Calculations on a C atom (in CH3; bonded to 3 H, and to Si of the surface) of reacted AlMe2Cl (split into CH3AlCl2 (with Cl from the slab, on Cl) and CH3 (on Si)) on (101)-oriented α-cristobalite SiO2 with 4.9 × 10¹⁴ surface Cl atoms/cm² (0.61 nm⁻² coverage) with PBEsol ΔSCF on r²SCAN+rVV10 geometries (remark: not checked against measurements; other products may be lower) yield a ΔEB(C 1s) relative to gaseous Me2AlCl (reference C bound to 3 H and Al) of -0.31 eV. With r2SCAN, we obtain for an excess Ru atom in non-crystalline MgAl2O4 (charge state +1, ground-state site in each structural model, averaged over models) (remark: this method missed its lab check; a learned potential made the glass) a shortest interatomic distance from Ru of 2.21 Å. Calculations on Ca on Al's site in Mo3Al (Pm-3n) (rich limits set by the pure elements or spontaneous vacancies, ignoring other compounds) with PBEsol on r²SCAN geometries (remark: not checked against measurements) yield a heat of solution of bulk calcium at the Mo-rich limit of 3.63 eV and a heat of solution of bulk calcium at the Al-rich limit of 4.59 eV. With binary-encounter-Bethe (BEB) theory on Hartree-Fock orbitals with an ωB97M-V threshold, we obtain for gaseous Nb(iPr)F4 (name: tetrafluoro(isopropyl)niobium) (remark: not checked against measurements) a total electron-impact ionization cross section at 12 eV of 0.194 Å², a total electron-impact ionization cross section at 15 eV of 0.623 Å², a total electron-impact ionization cross section at 20 eV of 2.58 Å², a total electron-impact ionization cross section at 30 eV of 7.21 Å², a total electron-impact ionization cross section at 50 eV of 11.9 Å² and a total electron-impact ionization cross section at 70 eV of 13.7 Å². With HSE06, we obtain for Cr_{Si} in zinc-blende GeSi (an ordered alloy, charge 0, spin 1, about Td symmetry, nucleus: Si with 4 Ge at 2.40 Å, 7.86 Å from the atom with the most spin, mean of 12 alike) (remark: may be spin-contaminated; the isotropic part lacks core polarization) a ²⁹Si principal hyperfine coupling constant (smallest in magnitude) of 1.51 MHz, an intermediate-magnitude principal value of the ²⁹Si hyperfine tensor of 1.54 MHz and a ²⁹Si principal hyperfine coupling constant of largest magnitude of 3.59 MHz. Calculations on an N atom (bonded to 2 C and Hf, and to Ta of the surface; N-C 1.47 Å, N-Hf 2.12 Å, N-surface Ta 2.35 Å) of intact adsorbed Hf(NMe2)4 on distorted cubic TaN(100) without adsorbates (0.65 nm⁻² coverage) with PBEsol ΔSCF on r²SCAN+rVV10 geometries (remark: its lab check passed, but had no case like this; the thin slab distorts; the surface is metastable, as it has a lower form; the slab is probably too thin, so it may be 0.4 eV off; the hole is probably overscreened in this small cell) yield an EB(N 1s) (EF = 0, calibrated to one experimental line) of 399.95 eV and a N 1s CLS relative to the substrate component of 1.31 eV. Calculations on HfO2, polar orthorhombic Pca21 structure, O sublattice 1.56% vacant with no charge compensation (Hf32O63 supercell of a (001) film at 0% biaxial strain, uniform switching path where polar and spacer layers trade places in function) with r²SCAN+rVV10 yield a volume per cation site at the transition state of 33.13 Å3 and a computed E_gap (at the transition state) of 2.01 eV. With r2SCAN, we obtain for interstitial H near the Al2O3/Si(001) interface (0.8 Å into the amorphous Al2O3 from interface 2, the lower (001) face of Si against Al2O3, bonded to 1 O at charge +1, bonded to 1 Si at charge -1, Fermi level at the VBM of Si, against H2 molecules) (remark: one site in one model; the defect moves or rebonds away from this site; not checked against measurements) an E_f (q = 0) of 1.26 eV.